At the r2SCAN+rVV10 level, a Pca2_1 ZrO2 (011) slab in vacuum (8 cation layers) (polar axis c, with 1 × (O replaced by N on the positive face and H⁺ added on the negative face) per 38 Å² cell) (remark: not checked against measurements) shows a surface stress component parallel to the 5.27 Å lattice vector (positive = tensile) of -0.32 N/m, a surface stress component perpendicular to the 5.27 Å axis (positive in tension) of 4.02 N/m and a magnitude of the surface stress fxy (x along the 5.27 Å cell edge) of 0.09 N/m.